DFT (HSE06) predicts that CoF2 (P4_2/mnm) (start: HSE06) has a HSE06 starting-point band gap for G0W0 of 5.02 eV.

DFT (HSE06) gives CrRbO2 (R-3m) (start: HSE06) a HSE06 starting-point band gap for G0W0 of 3.78 eV.

DFT (HSE06) gives gamma-FeLiO2 a HSE06 starting-point band gap for G0W0 of 3.41 eV.

DFT (HSE06) gives beta-MnO2 (P4_2/mnm) a HSE06 starting-point band gap for G0W0 of 1.78 eV.

DFT (HSE06) predicts that FeCoLiO3 (C2/m) (start: HSE06) has a HSE06 starting-point band gap for G0W0 of 2.57 eV.

DFT (HSE06) predicts that CrInO3 (R-3) (start: HSE06) has a HSE06 starting-point band gap for G0W0 of 3.48 eV.

DFT (HSE06) gives MnO (P-6m2) (start: HSE06) a HSE06 starting-point band gap for G0W0 of 2.93 eV.

DFT (HSE06) gives perovskite KCoF3 (Pm-3m) a HSE06 starting-point band gap for G0W0 of 5.09 eV.

DFT (HSE06) gives MnZnSe2 (P-4m2) (start: HSE06) a HSE06 starting-point band gap for G0W0 of 3.00 eV.

DFT (HSE06) predicts that rhombohedral La2NiMnO6 (R-3) (start: HSE06) has a HSE06 starting-point band gap for G0W0 of 2.72 eV.

DFT (HSE06) predicts that calcite-type MnCO3 has a HSE06 starting-point band gap for G0W0 of 5.41 eV.

DFT (HSE06) gives Fe2MnLiO4 (P1) (start: HSE06) a HSE06 starting-point band gap for G0W0 of 1.20 eV.

DFT (HSE06) gives MnNiF6 (R-3) (start: HSE06) a HSE06 starting-point band gap for G0W0 of 3.69 eV.

DFT (HSE06) gives tetragonal spinel V2MnO4 (I4_1/amd) (start: HSE06) a HSE06 starting-point band gap for G0W0 of 2.81 eV.

DFT (HSE06) predicts that MnAgF6 (P-1) has a HSE06 starting-point band gap for G0W0 of 2.31 eV.

DFT (HSE06) predicts that Fe2O5P (I4_1md) (start: HSE06) has a HSE06 starting-point band gap for G0W0 of 1.03 eV.

DFT (HSE06) gives O3-CrNaO2 a HSE06 starting-point band gap for G0W0 of 4.91 eV.

DFT (HSE06) gives CoAgF3 (R-3c) (start: HSE06) a HSE06 starting-point band gap for G0W0 of 3.00 eV.

DFT (HSE06) predicts that 2H-FeAgO2 has a HSE06 starting-point band gap for G0W0 of 2.47 eV.

DFT (HSE06) predicts that β-V2Mn2O7 (C2/m) has a HSE06 starting-point band gap for G0W0 of 2.17 eV.

DFT (HSE06) gives FeCdF4 (P2/c) (start: HSE06) a HSE06 starting-point band gap for G0W0 of 2.20 eV.

DFT (HSE06) predicts that FeNaF3 (Cmcm) has a HSE06 starting-point band gap for G0W0 of 3.77 eV.

DFT (HSE06) gives calcite-type VBO3 a HSE06 starting-point band gap for G0W0 of 2.83 eV.

DFT (HSE06) predicts that Ni(OH)3 (R3) (start: HSE06) has a HSE06 starting-point band gap for G0W0 of 2.18 eV.